DFT results

## non-crystalline InGaZnO₄ formed by cooling at 3 kelvin per picosecond, Zn atom (bonded to 4 O; 2.94 Å from the defect) at interstitial H (charge -1; as a hydroxyl; nearest metals Ga at 2.4 Å, Zn at 2.5 Å, Zn at 2.9 Å, Zn at 2.9 Å and Ga at 3.1 Å)
HSE06 on r2SCAN geometries results
remark: such values missed their lab check; a learned potential made the glass; metals trap two of the electrons, and in HSE06 such forms are almost never as stable as charge +1
quadrupole coupling C_Q of ⁶⁷Zn: 36.6 MHz